Computed values

Compound & Symmetry & Method & Lattice constant a [Å] & Lattice constant c [Å] & Density [g/cm³] & Mean distance to the nearest neighbour [Å] \\
\hline
NiCu$_9$ & P-6m2, no. 187 & r2SCAN & 2.513 & 20.77 & 9.217 & 2.509 \\